Simulation summary

Within r2SCAN, sinoite (Si₂ON₂) is found to have a largest phonon frequency in the Brillouin zone of 1228 cm-1, a highest zone-center longitudinal optical phonon frequency of 1228 cm-1, an average phonon wavenumber of 609 cm-1, a θ_D (from mean phonon frequency) of 1169 K, a largest phonon DOS gap of 125 cm-1 and a zero-point energy correction of 113.3 meV/atom.

ordered AuSe₀.₅S₀.₅ (Cm) was studied in r2SCAN+rVV10, where its largest phonon frequency in the Brillouin zone equals 340 cm-1, its highest zone-center longitudinal optical phonon frequency equals 338 cm-1, its average phonon wavenumber equals 163 cm-1, its θ_D (from mean phonon frequency) equals 312 K, its largest phonon DOS gap equals 53 cm-1 and its zero-point energy correction equals 30.2 meV/atom.

Within r2SCAN, LiK₃P₂O₇ (C222₁) is found to have a largest phonon frequency in the Brillouin zone of 1181 cm-1 and a highest zone-center longitudinal optical phonon frequency of 1181 cm-1.

Within r2SCAN, OsTe2 (Pa-3) (remark: may be too low, without LO-TO splitting) is found to have a largest phonon frequency in the Brillouin zone of 216 cm-1.

PdSrAsO₆ (P312) was studied in r2SCAN (remark: may be too low, without LO-TO splitting), where its largest phonon frequency in the Brillouin zone equals 694 cm-1.

K₃EuP₂O₈ (P2₁/m) was studied in r2SCAN, where its largest phonon frequency in the Brillouin zone equals 1120 cm-1, its highest zone-center longitudinal optical phonon frequency equals 1120 cm-1, its average phonon wavenumber equals 398 cm-1, its θ_D (from mean phonon frequency) equals 764 K, its largest phonon DOS gap equals 327 cm-1 and its zero-point energy correction equals 74.0 meV/atom.

Within r2SCAN, Heusler SnVFe₂ is found to have a largest phonon frequency in the Brillouin zone of 281 cm-1, an average phonon wavenumber of 192 cm-1, a θ_D (from mean phonon frequency) of 368 K, a largest phonon DOS gap of 10 cm-1, a zero-point energy correction of 35.7 meV/atom and a specific heat capacity at constant volume c_V (T = 298 K) of 0.329 kJ/(kg K).

CuLaSrS₃ (Pnma) was studied in r2SCAN, where its largest phonon frequency in the Brillouin zone equals 308 cm-1, its highest zone-center longitudinal optical phonon frequency equals 303 cm-1, its average phonon wavenumber equals 169 cm-1, its θ_D (from mean phonon frequency) equals 324 K, its largest phonon DOS gap equals 26 cm-1 and its zero-point energy correction equals 31.4 meV/atom.